Relaxed structures from a DFT study of the etch step (*O)SiF3 + H2O(g) → *OH + SiF3(OH)(g) (H2O breaking the last Si-O back bond; once the site has reacted with 2 HF) on amorphous SiO2 with 1.4 free OH per nm²

They can include metastable forms, forms that only their symmetry keeps from distorting, and reference structures, such as a clean host or a free molecule. Many lattices were held, and may come from another functional. Learned potentials proposed many of the starting structures, and made any amorphous part.

A slab (3 F, 11 H, 58 O and 29 Si atoms), relaxed in r2SCAN+rVV10 with the first 34 atoms held:
101
Lattice="12.0481 0 0 -0.1842 12.0409 0 0 0 25" pbc="T T F"
H 6.495 8.504 6
H 1.397 2.37 6.221
H 5.891 4.253 6.189
H 11.44 11.547 6.235
O 0.269 11.591 6.618
O 0.771 2.226 6.933
O 8.161 3.645 7.092
H 10.633 4.226 7.212
Si 6.606 3.958 7.436
Si 6.571 8.685 7.449
Si 0.771 0.764 7.654
O 7.192 10.182 7.744
H 2.94 4.14 7.884
Si 9.444 3.98 8.027
O 5.941 2.668 8.148
O 7.549 7.546 8.092
O 5.076 8.57 8.086
O 2.237 0.405 8.21
O 6.488 5.182 8.481
O 9.145 0.083 8.704
O 11.695 0.874 8.784
O 9.067 5.368 8.81
O 3.884 10.753 8.875
O 9.703 2.679 8.951
Si 7.654 6.183 8.968
Si 7.948 10.878 9.001
Si 3.326 0.06 9.347
Si 10.2 1.178 9.301
Si 4.285 9.267 9.312
O 8.806 9.659 9.647
O 2.968 8.441 9.835
O 6.863 11.426 10.101
O 5.329 9.28 10.562
O 2.308 11.819 10.685
Si 3.007 4.274 9.36
O 3.035 5.872 9.485
O 4.479 1.141 9.641
Si 5.366 2.481 9.653
O 4.39 3.708 10.014
O 1.79 3.6 10.216
O 7.333 6.484 10.509
Si 2.852 7.02 10.582
O 6.593 2.431 10.735
O 10.328 1.045 10.888
Si 9.189 9.5 11.222
O 1.402 6.779 11.273
O 4.136 7.034 11.586
O 10.64 10.089 11.573
O 9.067 3.16 11.667
Si 7.058 11.514 11.696
O 11.767 3.122 11.78
Si 1.337 3.3 11.761
O 9.033 8.001 11.791
Si 5.014 8.372 11.918
Si 10.421 2.264 11.969
Si 7.631 2.492 11.968
Si 7.714 7.038 11.972
O 8.077 10.336 12.059
Si 2.032 0.278 12.171
O 8.04 0.847 12.282
O 2.06 1.918 12.254
O 6.447 7.923 12.509
O 0.313 11.881 12.475
O 5.738 11.58 12.608
O 1.702 4.611 12.681
Si 1.175 6.169 12.774
O 4.105 9.261 12.899
Si 11.326 10.718 12.918
O 8.07 5.841 12.965
O 7.001 3.023 13.334
O 2.826 11.605 13.258
O 10.276 1.565 13.391
O 11.727 6.171 13.408
O 0.156 9.51 13.55
H 8.701 6.049 13.68
O 1.94 7.312 13.663
O 10.078 11.236 13.881
Si 9.143 0.457 13.972
H 9.005 8.786 13.952
Si 3.523 10.312 13.976
Si 5.99 11.731 14.258
Si 1.188 8.572 14.411
O 7.602 11.366 14.417
O 8.462 8.917 14.742
O 5.949 1.183 14.819
Si 7.086 2.358 14.838
H 8.07 9.849 14.759
O 9.75 6.996 14.873
O 2.402 9.55 14.885
O 4.814 10.794 14.862
O 8.513 1.585 15.011
Si 11.307 6.571 14.956
O 0.201 7.83 15.466
H 7.038 4.363 15.872
O 11.583 5.258 15.853
F 7.625 6.453 15.933
O 6.787 3.437 15.971
Si 8.669 7.668 16.04
H 11.468 5.332 16.804
F 7.726 8.662 16.899
F 9.751 7.498 17.217

A slab (3 F, 11 H, 58 O and 29 Si atoms), relaxed in r2SCAN+rVV10 with the first 34 atoms held:
101
Lattice="12.0481 0 0 -0.1842 12.0409 0 0 0 25" pbc="T T F"
H 6.495 8.504 6
H 1.397 2.37 6.221
H 5.891 4.253 6.189
H 11.44 11.547 6.235
O 0.269 11.591 6.618
O 0.771 2.226 6.933
O 8.161 3.645 7.092
H 10.633 4.226 7.212
Si 6.606 3.958 7.436
Si 6.571 8.685 7.449
Si 0.771 0.764 7.654
O 7.192 10.182 7.744
H 2.94 4.14 7.884
Si 9.444 3.98 8.027
O 5.941 2.668 8.148
O 7.549 7.546 8.092
O 5.076 8.57 8.086
O 2.237 0.405 8.21
O 6.488 5.182 8.481
O 9.145 0.083 8.704
O 11.695 0.874 8.784
O 9.067 5.368 8.81
O 3.884 10.753 8.875
O 9.703 2.679 8.951
Si 7.654 6.183 8.968
Si 7.948 10.878 9.001
Si 3.326 0.06 9.347
Si 10.2 1.178 9.301
Si 4.285 9.267 9.312
O 8.806 9.659 9.647
O 2.968 8.441 9.835
O 6.863 11.426 10.101
O 5.329 9.28 10.562
O 2.308 11.819 10.685
Si 3.006 4.269 9.358
O 3.044 5.868 9.477
O 4.481 1.14 9.641
Si 5.366 2.481 9.653
O 4.385 3.703 10.016
O 1.785 3.598 10.215
O 7.329 6.451 10.52
Si 2.864 7.016 10.571
O 6.59 2.441 10.737
O 10.331 1.044 10.888
Si 9.182 9.488 11.23
O 1.413 6.775 11.259
O 4.14 7.031 11.585
O 10.631 10.084 11.587
O 9.07 3.159 11.671
O 9.041 7.973 11.737
Si 7.057 11.509 11.693
O 11.766 3.116 11.797
Si 1.335 3.291 11.759
Si 5.014 8.373 11.914
Si 10.419 2.254 11.975
Si 7.634 2.489 11.965
Si 7.72 7.044 11.971
O 8.065 10.325 12.059
Si 2.022 0.267 12.172
O 8.033 0.847 12.272
O 2.054 1.908 12.254
O 6.449 7.932 12.496
O 0.308 11.862 12.488
O 5.723 11.592 12.587
O 1.715 4.604 12.675
Si 1.196 6.163 12.753
O 4.092 9.271 12.875
Si 11.313 10.701 12.935
O 8.041 5.882 13.027
O 7.016 3.029 13.338
O 2.821 11.604 13.265
O 10.262 1.547 13.393
O 11.742 6.178 13.372
O 0.159 9.496 13.561
H 8.699 6.087 13.719
O 1.952 7.301 13.659
O 10.079 11.222 13.914
Si 9.135 0.432 13.983
Si 3.524 10.308 13.969
Si 5.98 11.749 14.229
Si 1.201 8.562 14.405
O 7.582 11.375 14.396
O 5.935 1.196 14.804
Si 7.093 2.35 14.834
H 7.805 9.704 14.846
Si 11.361 6.529 14.933
O 2.411 9.539 14.888
O 4.821 10.797 14.852
O 8.511 1.569 15.027
O 9.775 6.844 14.994
H 9.384 7.734 15.042
O 7.842 8.759 15.137
F 5.292 7.934 15.183
O 0.217 7.802 15.465
H 6.961 4.361 15.832
O 11.688 5.182 15.762
Si 6.66 8.035 15.944
O 6.803 3.424 15.982
F 7.125 6.555 16.223
H 11.468 5.135 16.694
F 6.375 8.726 17.322

A slab (3 F, 11 H, 58 O and 29 Si atoms), relaxed in r2SCAN+rVV10 with the first 34 atoms held:
101
Lattice="12.0481 0 0 -0.1842 12.0409 0 0 0 25" pbc="T T F"
H 6.495 8.504 6
H 1.397 2.37 6.221
H 5.891 4.253 6.189
H 11.44 11.547 6.235
O 0.269 11.591 6.618
O 0.771 2.226 6.933
O 8.161 3.645 7.092
H 10.633 4.226 7.212
Si 6.606 3.958 7.436
Si 6.571 8.685 7.449
Si 0.771 0.764 7.654
O 7.192 10.182 7.744
H 2.94 4.14 7.884
Si 9.444 3.98 8.027
O 5.941 2.668 8.148
O 7.549 7.546 8.092
O 5.076 8.57 8.086
O 2.237 0.405 8.21
O 6.488 5.182 8.481
O 9.145 0.083 8.704
O 11.695 0.874 8.784
O 9.067 5.368 8.81
O 3.884 10.753 8.875
O 9.703 2.679 8.951
Si 7.654 6.183 8.968
Si 7.948 10.878 9.001
Si 3.326 0.06 9.347
Si 10.2 1.178 9.301
Si 4.285 9.267 9.312
O 8.806 9.659 9.647
O 2.968 8.441 9.835
O 6.863 11.426 10.101
O 5.329 9.28 10.562
O 2.308 11.819 10.685
Si 2.922 4.279 9.362
O 2.933 5.876 9.501
O 4.481 1.154 9.653
Si 5.334 2.528 9.66
O 4.305 3.718 9.991
O 1.706 3.617 10.248
O 7.326 6.469 10.506
Si 2.84 7.032 10.599
O 6.501 2.673 10.801
O 10.326 1.05 10.885
Si 9.222 9.516 11.234
O 1.406 6.836 11.344
O 4.154 7.026 11.568
O 9.048 3.211 11.725
O 9.048 7.988 11.716
O 10.676 10.063 11.669
Si 7.087 11.537 11.679
Si 1.28 3.29 11.799
O 11.717 3.076 11.895
Si 7.733 7.069 11.942
Si 5.035 8.364 11.911
O 7.93 0.927 12.049
Si 10.353 2.22 12.001
Si 7.582 2.512 11.999
O 8.137 10.385 12.046
Si 2.07 0.269 12.19
O 2.05 1.919 12.266
O 6.465 7.903 12.52
O 0.374 11.833 12.539
H 8.61 5.124 12.596
O 5.792 11.505 12.634
O 1.602 4.622 12.723
Si 1.175 6.206 12.83
O 4.124 9.242 12.896
O 8.087 5.855 12.96
Si 11.412 10.651 13.007
O 2.911 11.619 13.26
O 10.164 1.447 13.383
O 7.179 2.97 13.49
O 11.718 6.335 13.478
O 0.298 9.438 13.566
O 2.033 7.259 13.745
Si 3.633 10.333 13.978
O 10.293 11.18 14.103
Si 9.299 0.317 14.247
O 7.74 11.376 14.339
Si 6.122 11.672 14.255
Si 1.354 8.575 14.465
H 8.045 5.642 14.731
O 6.083 1.097 14.873
O 9.916 7.734 14.885
O 2.538 9.571 14.928
O 4.934 10.748 14.872
Si 7.237 2.245 14.989
Si 11.298 6.88 14.967
O 8.674 1.471 15.266
F 7.457 8.365 15.479
O 0.401 7.865 15.59
O 8.154 5.518 15.695
H 9.09 5.296 15.818
O 11.079 5.568 15.905
Si 8.931 8.345 16.002
O 6.873 3.272 16.142
H 7.288 4.17 16.085
F 9.323 9.826 16.347
H 11.255 5.656 16.846
F 9.074 7.572 17.364

A slab (3 F, 11 H, 58 O and 29 Si atoms), relaxed in r2SCAN+rVV10 with the first 34 atoms held:
101
Lattice="12.0481 0 0 -0.1842 12.0409 0 0 0 25" pbc="T T F"
H 6.495 8.504 6
H 1.397 2.37 6.221
H 5.891 4.253 6.189
H 11.44 11.547 6.235
O 0.269 11.591 6.618
O 0.771 2.226 6.933
O 8.161 3.645 7.092
H 10.633 4.226 7.212
Si 6.606 3.958 7.436
Si 6.571 8.685 7.449
Si 0.771 0.764 7.654
O 7.192 10.182 7.744
H 2.94 4.14 7.884
Si 9.444 3.98 8.027
O 5.941 2.668 8.148
O 7.549 7.546 8.092
O 5.076 8.57 8.086
O 2.237 0.405 8.21
O 6.488 5.182 8.481
O 9.145 0.083 8.704
O 11.695 0.874 8.784
O 9.067 5.368 8.81
O 3.884 10.753 8.875
O 9.703 2.679 8.951
Si 7.654 6.183 8.968
Si 7.948 10.878 9.001
Si 3.326 0.06 9.347
Si 10.2 1.178 9.301
Si 4.285 9.267 9.312
O 8.806 9.659 9.647
O 2.968 8.441 9.835
O 6.863 11.426 10.101
O 5.329 9.28 10.562
O 2.308 11.819 10.685
Si 2.947 4.276 9.361
O 2.98 5.875 9.492
O 4.486 1.147 9.651
Si 5.344 2.516 9.657
O 4.328 3.712 9.998
O 1.731 3.608 10.234
O 7.303 6.48 10.498
Si 2.846 7.025 10.59
O 6.538 2.63 10.769
O 10.338 1.04 10.883
Si 9.195 9.509 11.24
O 1.409 6.809 11.31
O 4.153 7.037 11.575
O 9.084 3.197 11.701
O 9.04 7.976 11.711
O 10.631 10.089 11.68
Si 7.075 11.546 11.684
Si 1.312 3.29 11.79
O 11.747 3.078 11.872
Si 7.741 7.032 11.939
Si 5.031 8.369 11.914
Si 10.391 2.221 11.989
Si 7.62 2.515 11.966
O 7.965 0.916 12.083
O 8.078 10.348 12.062
Si 2.049 0.265 12.186
O 2.062 1.91 12.26
O 6.469 7.896 12.531
O 0.344 11.848 12.533
O 5.778 11.573 12.641
O 1.659 4.616 12.7
H 8.754 5.256 12.835
Si 1.185 6.191 12.807
O 4.179 9.256 12.936
O 8.021 5.862 12.997
Si 11.384 10.663 13.015
O 2.879 11.601 13.254
O 10.206 1.457 13.379
O 7.171 3.008 13.429
O 11.734 6.281 13.435
O 0.271 9.46 13.563
O 2.025 7.278 13.698
Si 3.6 10.333 13.996
O 10.236 11.18 14.109
Si 9.284 0.361 14.219
H 7.134 8.335 14.174
Si 6.075 11.757 14.267
O 7.702 11.401 14.38
Si 1.3 8.551 14.454
H 7.966 9.553 14.761
O 6.086 1.192 14.882
Si 7.255 2.339 14.934
O 7.65 8.647 14.941
O 2.503 9.548 14.915
O 4.89 10.828 14.882
Si 11.318 6.68 14.99
O 9.838 7.337 14.988
O 8.661 1.528 15.216
O 0.337 7.817 15.532
O 11.414 5.307 15.827
F 7.34 6.482 15.827
H 7.088 4.376 15.91
O 6.977 3.43 16.06
Si 8.638 7.39 16.098
H 10.851 5.265 16.61
F 8.64 8.638 17.08
F 9.268 6.34 17.183

A slab (3 F, 11 H, 58 O and 29 Si atoms), relaxed in r2SCAN+rVV10 with the first 34 atoms held:
101
Lattice="12.0481 0 0 -0.1842 12.0409 0 0 0 25" pbc="T T F"
H 6.495 8.504 6
H 1.397 2.37 6.221
H 5.891 4.253 6.189
H 11.44 11.547 6.235
O 0.269 11.591 6.618
O 0.771 2.226 6.933
O 8.161 3.645 7.092
H 10.633 4.226 7.212
Si 6.606 3.958 7.436
Si 6.571 8.685 7.449
Si 0.771 0.764 7.654
O 7.192 10.182 7.744
H 2.94 4.14 7.884
Si 9.444 3.98 8.027
O 5.941 2.668 8.148
O 7.549 7.546 8.092
O 5.076 8.57 8.086
O 2.237 0.405 8.21
O 6.488 5.182 8.481
O 9.145 0.083 8.704
O 11.695 0.874 8.784
O 9.067 5.368 8.81
O 3.884 10.753 8.875
O 9.703 2.679 8.951
Si 7.654 6.183 8.968
Si 7.948 10.878 9.001
Si 3.326 0.06 9.347
Si 10.2 1.178 9.301
Si 4.285 9.267 9.312
O 8.806 9.659 9.647
O 2.968 8.441 9.835
O 6.863 11.426 10.101
O 5.329 9.28 10.562
O 2.308 11.819 10.685
Si 3 4.279 9.359
O 3.038 5.876 9.483
O 4.479 1.143 9.641
Si 5.358 2.486 9.649
O 4.381 3.709 10.013
O 1.784 3.611 10.224
O 7.308 6.464 10.507
Si 2.849 7.021 10.58
O 6.578 2.46 10.74
O 10.329 1.035 10.887
Si 9.181 9.479 11.236
O 1.393 6.775 11.258
O 9.075 3.162 11.646
O 4.129 7.041 11.592
O 10.631 10.062 11.629
O 9.027 7.961 11.734
Si 7.061 11.512 11.692
O 11.759 3.12 11.785
Si 1.327 3.307 11.766
Si 7.639 2.493 11.949
Si 5.017 8.376 11.919
Si 10.419 2.255 11.962
Si 7.71 7.036 11.965
O 8.076 10.337 12.063
Si 2.023 0.272 12.172
O 8.018 0.866 12.261
O 2.04 1.915 12.255
O 6.444 7.914 12.503
O 0.314 11.849 12.493
O 5.729 11.591 12.586
O 1.674 4.623 12.689
Si 1.173 6.194 12.77
O 4.13 9.278 12.907
O 8.123 5.886 13.003
Si 11.324 10.692 12.965
O 7.069 3.105 13.327
H 7.504 5.193 13.26
O 2.832 11.614 13.256
O 10.265 1.548 13.381
O 11.736 6.243 13.428
O 1.98 7.335 13.626
O 0.158 9.504 13.637
Si 9.143 0.455 14.003
Si 3.549 10.334 13.977
O 10.097 11.235 13.958
Si 5.991 11.779 14.224
Si 1.248 8.567 14.433
O 7.597 11.427 14.393
O 5.95 1.248 14.748
Si 7.107 2.394 14.834
O 9.86 7.343 14.948
O 2.449 9.559 14.899
O 4.83 10.847 14.861
O 8.531 1.62 15.024
Si 11.316 6.649 14.975
H 8.082 9.885 15.247
F 7.09 7.619 15.33
H 9.58 9.622 15.439
O 0.344 7.77 15.521
O 8.713 9.351 15.774
O 11.381 5.365 15.945
Si 8.544 7.356 15.907
O 6.77 3.46 15.962
F 8.367 5.708 16.014
H 7.283 4.278 16.064
H 10.552 4.925 16.154
F 8.764 7.578 17.457

A slab (3 F, 11 H, 58 O and 29 Si atoms), relaxed in r2SCAN+rVV10 with the first 34 atoms held:
101
Lattice="12.0481 0 0 -0.1842 12.0409 0 0 0 25" pbc="T T F"
H 6.495 8.504 6
H 1.397 2.37 6.221
H 5.891 4.253 6.189
H 11.44 11.547 6.235
O 0.269 11.591 6.618
O 0.771 2.226 6.933
O 8.161 3.645 7.092
H 10.633 4.226 7.212
Si 6.606 3.958 7.436
Si 6.571 8.685 7.449
Si 0.771 0.764 7.654
O 7.192 10.182 7.744
H 2.94 4.14 7.884
Si 9.444 3.98 8.027
O 5.941 2.668 8.148
O 7.549 7.546 8.092
O 5.076 8.57 8.086
O 2.237 0.405 8.21
O 6.488 5.182 8.481
O 9.145 0.083 8.704
O 11.695 0.874 8.784
O 9.067 5.368 8.81
O 3.884 10.753 8.875
O 9.703 2.679 8.951
Si 7.654 6.183 8.968
Si 7.948 10.878 9.001
Si 3.326 0.06 9.347
Si 10.2 1.178 9.301
Si 4.285 9.267 9.312
O 8.806 9.659 9.647
O 2.968 8.441 9.835
O 6.863 11.426 10.101
O 5.329 9.28 10.562
O 2.308 11.819 10.685
Si 2.929 4.278 9.355
O 2.939 5.876 9.489
O 4.48 1.156 9.657
Si 5.337 2.529 9.66
O 4.307 3.72 9.991
O 1.711 3.609 10.23
O 7.341 6.454 10.515
Si 2.847 7.028 10.589
O 6.506 2.693 10.795
O 10.353 1.05 10.882
Si 9.215 9.506 11.233
O 1.413 6.817 11.335
O 4.153 7.024 11.565
O 9.074 3.211 11.694
O 9.051 7.977 11.717
O 10.665 10.069 11.671
Si 7.077 11.528 11.699
Si 1.306 3.283 11.782
O 11.741 3.092 11.896
Si 5.031 8.367 11.906
O 7.932 0.931 12.012
Si 10.377 2.233 11.981
Si 7.61 2.515 11.966
Si 7.728 7.063 11.957
O 8.135 10.374 12.038
Si 2.068 0.267 12.182
O 2.061 1.912 12.259
O 6.459 7.919 12.502
O 0.375 11.828 12.528
O 1.681 4.599 12.708
O 5.841 11.477 12.73
H 8.629 5.21 12.818
Si 1.221 6.173 12.817
O 4.113 9.242 12.889
Si 11.425 10.639 12.998
O 8.018 5.917 13.057
O 2.9 11.624 13.257
O 10.185 1.461 13.367
O 7.24 2.978 13.471
O 11.782 6.229 13.497
O 0.3 9.407 13.527
O 2.06 7.239 13.735
Si 3.617 10.336 13.962
O 10.358 11.191 14.139
Si 9.358 0.325 14.232
O 7.829 11.399 14.296
Si 1.346 8.549 14.436
Si 6.185 11.629 14.385
O 6.144 1.12 14.885
Si 7.309 2.253 14.948
O 2.515 9.562 14.907
O 4.877 10.77 14.892
Si 11.37 6.71 15.015
O 9.887 7.353 14.957
F 7.467 8.278 15.092
O 8.733 1.468 15.29
O 0.39 7.832 15.552
Si 8.563 7.45 15.834
O 11.253 5.463 16.037
O 6.976 3.303 16.111
H 7.314 4.203 16.069
F 7.97 6.026 16.17
H -0.003 5.014 16.339
O 6.705 11.128 16.575
H 7.305 11.808 16.908
H 5.887 11.217 17.078
F 8.851 8.144 17.212

A slab (10 H, 57 O and 28 Si atoms), relaxed in r2SCAN+rVV10 with the first 34 atoms held:
95
Lattice="12.0481 0 0 -0.1842 12.0409 0 0 0 25" pbc="T T F"
H 6.495 8.504 6
H 1.397 2.37 6.221
H 5.891 4.253 6.189
H 11.44 11.547 6.235
O 0.269 11.591 6.618
O 0.771 2.226 6.933
O 8.161 3.645 7.092
H 10.633 4.226 7.212
Si 6.606 3.958 7.436
Si 6.571 8.685 7.449
Si 0.771 0.764 7.654
O 7.192 10.182 7.744
H 2.94 4.14 7.884
Si 9.444 3.98 8.027
O 5.941 2.668 8.148
O 7.549 7.546 8.092
O 5.076 8.57 8.086
O 2.237 0.405 8.21
O 6.488 5.182 8.481
O 9.145 0.083 8.704
O 11.695 0.874 8.784
O 9.067 5.368 8.81
O 3.884 10.753 8.875
O 9.703 2.679 8.951
Si 7.654 6.183 8.968
Si 7.948 10.878 9.001
Si 3.326 0.06 9.347
Si 10.2 1.178 9.301
Si 4.285 9.267 9.312
O 8.806 9.659 9.647
O 2.968 8.441 9.835
O 6.863 11.426 10.101
O 5.329 9.28 10.562
O 2.308 11.819 10.685
Si 2.93 4.278 9.357
O 2.957 5.875 9.493
O 4.484 1.152 9.654
Si 5.333 2.526 9.652
O 4.312 3.718 9.994
O 1.716 3.597 10.224
O 7.342 6.444 10.527
Si 2.846 7.028 10.593
O 6.519 2.677 10.769
O 10.339 1.028 10.882
Si 9.212 9.524 11.24
O 1.418 6.814 11.333
O 4.151 7.035 11.575
O 9.09 3.184 11.652
O 9.043 8 11.733
O 10.66 10.087 11.668
Si 7.078 11.548 11.678
Si 1.32 3.279 11.785
Si 7.627 2.538 11.935
O 11.758 3.058 11.894
Si 5.026 8.376 11.915
Si 10.386 2.218 11.98
Si 7.737 7.074 11.96
O 7.906 0.943 12.081
O 8.132 10.404 12.054
Si 2.057 0.265 12.186
O 2.084 1.909 12.257
O 6.457 7.92 12.507
O 0.352 11.858 12.538
O 5.772 11.518 12.62
O 1.707 4.598 12.689
Si 1.218 6.167 12.818
O 4.142 9.254 12.925
Si 11.4 10.663 13.008
O 8.182 5.983 13.072
H 7.641 5.215 13.297
O 2.881 11.607 13.264
O 10.163 1.453 13.366
O 7.212 3.084 13.415
O 11.777 6.205 13.456
O 0.299 9.46 13.54
O 2.034 7.261 13.731
Si 3.601 10.332 13.994
O 10.271 11.187 14.115
Si 9.288 0.331 14.217
Si 6.09 11.73 14.232
H 9.223 6.73 14.433
O 7.707 11.421 14.357
Si 1.306 8.554 14.452
O 6.088 1.201 14.781
Si 7.28 2.315 14.881
O 2.507 9.55 14.929
O 4.895 10.832 14.879
Si 11.368 6.644 14.996
O 9.857 7.192 15.01
O 8.672 1.518 15.235
O 0.317 7.849 15.534
O 11.621 5.318 15.902
O 6.995 3.475 15.96
H 7.398 3.393 16.826
H 11.745 5.445 16.844

A slab (10 H, 57 O and 28 Si atoms), relaxed in r2SCAN+rVV10 with the first 34 atoms held:
95
Lattice="12.0481 0 0 -0.1842 12.0409 0 0 0 25" pbc="T T F"
H 6.495 8.504 6
H 1.397 2.37 6.221
H 5.891 4.253 6.189
H 11.44 11.547 6.235
O 0.269 11.591 6.618
O 0.771 2.226 6.933
O 8.161 3.645 7.092
H 10.633 4.226 7.212
Si 6.606 3.958 7.436
Si 6.571 8.685 7.449
Si 0.771 0.764 7.654
O 7.192 10.182 7.744
H 2.94 4.14 7.884
Si 9.444 3.98 8.027
O 5.941 2.668 8.148
O 7.549 7.546 8.092
O 5.076 8.57 8.086
O 2.237 0.405 8.21
O 6.488 5.182 8.481
O 9.145 0.083 8.704
O 11.695 0.874 8.784
O 9.067 5.368 8.81
O 3.884 10.753 8.875
O 9.703 2.679 8.951
Si 7.654 6.183 8.968
Si 7.948 10.878 9.001
Si 3.326 0.06 9.347
Si 10.2 1.178 9.301
Si 4.285 9.267 9.312
O 8.806 9.659 9.647
O 2.968 8.441 9.835
O 6.863 11.426 10.101
O 5.329 9.28 10.562
O 2.308 11.819 10.685
Si 2.932 4.276 9.359
O 2.96 5.874 9.492
O 4.485 1.151 9.654
Si 5.338 2.524 9.659
O 4.312 3.714 9.994
O 1.715 3.602 10.231
O 7.342 6.438 10.521
Si 2.852 7.026 10.592
O 6.516 2.674 10.789
O 10.347 1.057 10.883
Si 9.205 9.526 11.239
O 1.423 6.807 11.332
O 4.16 7.032 11.57
O 9.074 3.218 11.711
O 9.051 7.994 11.703
O 10.645 10.101 11.678
Si 7.078 11.548 11.68
Si 1.315 3.279 11.79
O 11.748 3.08 11.908
Si 7.741 7.071 11.946
Si 5.039 8.368 11.914
O 7.954 0.93 12.028
Si 10.379 2.23 11.995
Si 7.611 2.515 11.97
O 8.101 10.374 12.054
Si 2.059 0.259 12.188
O 2.069 1.905 12.261
O 6.472 7.911 12.514
O 0.356 11.846 12.544
O 5.777 11.571 12.633
O 1.701 4.595 12.703
H 8.62 5.172 12.743
Si 1.217 6.167 12.818
O 4.153 9.249 12.918
O 8.119 5.941 13.049
Si 11.398 10.658 13.017
O 2.888 11.602 13.263
O 10.167 1.452 13.373
O 7.207 2.974 13.465
O 11.778 6.198 13.467
O 0.291 9.444 13.54
O 2.04 7.254 13.729
Si 3.608 10.324 13.99
O 10.285 11.187 14.132
Si 9.303 0.331 14.239
H 9.176 6.857 14.346
O 7.718 11.429 14.337
Si 6.096 11.729 14.254
Si 1.308 8.545 14.449
O 6.091 1.16 14.896
O 9.828 7.343 14.878
O 2.507 9.543 14.918
O 4.905 10.804 14.873
Si 7.285 2.272 14.96
Si 11.295 6.699 14.978
O 8.705 1.497 15.274
O 0.324 7.821 15.526
O 11.233 5.427 15.984
O 6.962 3.353 16.1
H 0.003 4.996 16.241
H 7.664 3.925 16.417

A slab (10 H, 57 O and 28 Si atoms), relaxed in r2SCAN+rVV10 with the first 34 atoms held:
95
Lattice="12.0481 0 0 -0.1842 12.0409 0 0 0 25" pbc="T T F"
H 6.495 8.504 6
H 1.397 2.37 6.221
H 5.891 4.253 6.189
H 11.44 11.547 6.235
O 0.269 11.591 6.618
O 0.771 2.226 6.933
O 8.161 3.645 7.092
H 10.633 4.226 7.212
Si 6.606 3.958 7.436
Si 6.571 8.685 7.449
Si 0.771 0.764 7.654
O 7.192 10.182 7.744
H 2.94 4.14 7.884
Si 9.444 3.98 8.027
O 5.941 2.668 8.148
O 7.549 7.546 8.092
O 5.076 8.57 8.086
O 2.237 0.405 8.21
O 6.488 5.182 8.481
O 9.145 0.083 8.704
O 11.695 0.874 8.784
O 9.067 5.368 8.81
O 3.884 10.753 8.875
O 9.703 2.679 8.951
Si 7.654 6.183 8.968
Si 7.948 10.878 9.001
Si 3.326 0.06 9.347
Si 10.2 1.178 9.301
Si 4.285 9.267 9.312
O 8.806 9.659 9.647
O 2.968 8.441 9.835
O 6.863 11.426 10.101
O 5.329 9.28 10.562
O 2.308 11.819 10.685
Si 2.932 4.269 9.359
O 2.951 5.868 9.493
O 4.484 1.151 9.656
Si 5.342 2.524 9.66
O 4.313 3.714 9.996
O 1.717 3.589 10.231
O 7.344 6.464 10.52
Si 2.857 7.024 10.588
O 6.522 2.67 10.783
O 10.341 1.021 10.88
Si 9.219 9.527 11.232
O 1.429 6.815 11.336
O 4.166 7.025 11.563
O 9.087 3.167 11.699
O 9.055 8.01 11.744
O 10.673 10.086 11.656
Si 7.082 11.547 11.679
Si 1.313 3.262 11.787
O 11.756 3.034 11.908
Si 5.038 8.368 11.909
Si 10.378 2.195 11.995
Si 7.614 2.535 11.974
Si 7.745 7.066 11.961
O 7.914 0.932 12.081
O 8.149 10.412 12.051
Si 2.072 0.257 12.191
O 2.087 1.899 12.267
O 6.474 7.946 12.503
O 5.787 11.497 12.638
O 0.372 11.836 12.556
O 1.691 4.587 12.695
Si 1.223 6.157 12.81
O 4.123 9.228 12.911
O 8.086 5.896 13.005
Si 11.409 10.648 12.999
O 2.898 11.596 13.267
O 10.186 1.391 13.368
O 11.773 6.216 13.444
O 7.169 2.987 13.46
O 0.278 9.418 13.539
H 8.653 6.165 13.746
O 2.039 7.233 13.743
Si 3.606 10.309 13.987
O 10.276 11.127 14.125
Si 9.292 0.291 14.222
Si 6.104 11.678 14.254
Si 1.31 8.532 14.445
O 7.723 11.36 14.37
H 9.67 8.166 14.801
O 6.101 1.12 14.864
Si 7.283 2.253 14.927
O 9.796 7.221 14.938
O 2.497 9.537 14.921
O 4.905 10.765 14.881
Si 11.33 6.657 14.961
O 8.688 1.465 15.244
O 0.306 7.819 15.523
O 11.363 5.307 15.841
H 6.527 4.107 15.875
O 7.064 3.341 16.092
H 10.935 5.284 16.698
